Within DFT-r2SCAN, CeNiBeP2 (I-4m2) is found to have a cerium site moment of 0.85 Bohr magnetons.
U2N2Te (I4/mmm) was studied in DFT-r2SCAN, where its uranium site moment equals 1.62 Bohr magnetons, its nitrogen site moment equals -0.14 Bohr magnetons and its tellurium site moment equals -0.06 Bohr magnetons.
Within DFT-r2SCAN, NaPuWMoO8 (I-4) is found to have a plutonium site moment of 4.43 Bohr magnetons and a molybdenum site moment of 0.03 Bohr magnetons.
CsEu2F7 (C2/m) was studied in DFT-r2SCAN, where its europium site moment equals 5.88 Bohr magnetons.
Within DFT-r2SCAN, MnVSe3 (P21/m) is found to have a manganese site moment of 4.02 Bohr magnetons and a vanadium site moment of 1.80 Bohr magnetons.
Within DFT-r2SCAN, CoFeTe4 (P2_1/c) is found to have a cobalt site moment of 1.09 Bohr magnetons and an iron site moment of 2.33 Bohr magnetons.